DFT results

Q: What does optB88-vdW give for the (001) facet of Au6CuIn2 (P42/mnm) (film thickness 6.0 Å) (remark: doubtful: it includes the strain energy of another functional's geometry)?
A: The surface energy is 1.01 J m⁻².

Q: What does DFT-r2SCAN give for Co8Cu (I4/mmm)?
A: The unit-cell parameter a is 7.433 Å, the c-axis length is 3.545 Å, the mass per unit volume is 9.073 g cm⁻³, the mean nearest-neighbour distance is 2.457 Å and the minimum interatomic distance is 2.444 Å.

Q: What does DFT (LDA) give for a slab model of the (100) surface of Au2InSn (approximately 8 Å in thickness, {11-20}-oriented in the parent hexagonal frame, bismuth in place of the outermost indium)?
A: The calculated band gap is 0.00 eV.

Task: estimate the DFT (LDA) result for ScMn4Al8 (I4/mmm).
Answer: DOS near EF (about ±0.4 eV) 0.679 states/eV per atom

Task: estimate the r²SCAN+D3(BJ) result for the Al_{In} defect (site 1 of 2) in In3Te4 (R-3m) (on 1 of 12 sublattice sites) (remark: doubtful).
Answer: DOS near EF (about ±0.4 eV) 0.226 states/eV per atom

Task: estimate the DFT-PBEsol result for the Mo_{Sc} defect (site 1 of 3) in Sc5HfN6 (C2/m) (on 1 of 15 sublattice sites) (remark: doubtful).
Answer: energy of substitution 3.24 eV

Q: What does DFT-HSE06 give for a vanadium-on-Nb substitution in B-niobium pentoxide (C2/c) (on 1 of 8 sublattice sites)?
A: The unit-cell parameter a is 12.64 Å, the b-axis length is 4.865 Å, the c-axis length is 5.559 Å, the ⟨d⟩ from the doped site to its 6 NNs is 1.921 Å and the ΔV_atom/V_atom is -1.524 %.

Q: What does DFT-HSE06 give for La6RhCo2 (P-31m) (remark: doubtful: it includes the strain energy of another functional's geometry)?
A: The heat of formation is -0.14 eV per atom.